DFT results

reaction AlH3(N(CH3)3)* → AlH2(N(CH3)3)* + H* on Al/Ni-terminated NiAl(110) precovered with 4.3 CO per nm², 0.94 nm² cell; optB88-vdW//rev-vdW-DF2 (remark: the same calculation in rev-vdW-DF2 missed its lab check on clean surfaces' barriers); activation barrier from the adsorbed reactant: 0.16 eV; energy of the transition state relative to the gas-phase reactant: -1.87 eV; energy of the transition state less that on the clean surface, both relative to the gas: -0.16 eV
reaction RhO(MeCp)* → RhO* + (MeCp)* on Rh(211); RPBE//rev-vdW-DF2; activation barrier from the adsorbed reactant: 1.27 eV
CH3CH(CH3)CH3(ads) → CH3C(CH3)CH3(ads) + H(ads) on the Ru(10-15) surface; RPBE//rev-vdW-DF2 (remark: the reactant is unbound in this method, so this means little); activation barrier from the adsorbed reactant: 0.75 eV
*SiBr2CH3 → *CH3 + *SiBr2 on the Si-terminated (111) facet of C54-TiSi2; RPBE//rev-vdW-DF2; activation barrier from the adsorbed reactant: 0.86 eV
SiF3(ads) → SiF2(ads) + F(ads) on the Mo(111) surface; rev-vdW-DF2 (remark: this method missed its lab check); activation barrier from the adsorbed reactant: 0.51 eV
the reaction AlH3I* → AlH2I* + H* on Al-terminated θ-CuAl2(001); optB88-vdW//rev-vdW-DF2 (remark: the same calculation in rev-vdW-DF2 missed its lab check); activation barrier from the adsorbed reactant: 0.60 eV
surface reaction Ir(C2H4)2(a) → Ir(C2H4)(a) + C2H4(a) over Si-terminated IrSi(011) (axes b < a < c); optB88-vdW//rev-vdW-DF2 (remark: the same calculation in rev-vdW-DF2 missed its lab check; only an estimate, as no saddle converged); activation barrier from the adsorbed reactant: 1.11 eV
the reaction Ti(Cp)* → Ti* + (Cp)* on N/Ti-terminated TiN(100); optB88-vdW//rev-vdW-DF2 (remark: the same calculation in rev-vdW-DF2 missed its lab check; the saddle has no imaginary mode on a rigid slab); activation barrier from the adsorbed reactant: 1.66 eV
the reaction CH2N* → HCN* + H* on N-terminated ε-TaN(10-11); RPBE//rev-vdW-DF2; activation barrier from the adsorbed reactant: 0.64 eV
CH2CC* -> CHCC* + H* on PtSi(011) with Si termination, in the b < a < c setting; RPBE//rev-vdW-DF2 (remark: the barrier may be too low, as DFT didn't follow the whole path); activation barrier from the adsorbed reactant: 1.84 eV
dissociation step *Al(C2H5)3F → *Al(C2H5)2F + *C2H5 on the (110) facet of IrAl terminated by both Al and Ir; r2SCAN+rVV10//rev-vdW-DF2 (remark: the same calculation in rev-vdW-DF2 missed its lab check; a bond is so stretched that an adsorbate may be little more than its pieces); activation barrier from the adsorbed reactant: 0.15 eV
Al(N(CH3)2)(C2H5)* decomposition to Al(N(CH3)2)* and C2H5* on aluminum-terminated Al3Ti(110); r2SCAN+rVV10//rev-vdW-DF2 (remark: the same calculation in rev-vdW-DF2 missed its lab check; the top lies below the separated reactants or products); activation barrier from the adsorbed reactant: 0.97 eV